Simulation summary

We ran DFT (r2SCAN) on CrFe3 [Cmmm] and found that its reflectivity at 450 nm is 57 %, its reflectivity at 550 nm is 57 %, its reflectivity at 633 nm is 59 % and its reflectivity at 650 nm is 59 %.
We ran r²SCAN + spin-orbit coupling on C28H32N2O4S4 [P-1] and found that its r²SCAN energy gap with spin-orbit interaction is 3.64 eV.
We ran r²SCAN+rVV10 on TlCa2AcTe4 [P2/m] and found that its Tl 6s PDOS per atom integrated over occupied states is 1.9, its DOS-weighted average of E − E_VBM over occupied Tl 6s states is -4.34 eV, its Tl 6p PDOS per atom integrated over occupied states is 1.2, its Ac 6d PDOS per atom integrated over occupied states is 1.8, its Ac 5f PDOS per atom integrated over occupied states is 0.4 and its DOS-weighted average of E − E_VBM over occupied Ac 5f states is -3.10 eV.
When Hf3Zr3CrBi2 [P-62m] is calculated with DFT (r2SCAN), the E_f is -0.25 eV/atom.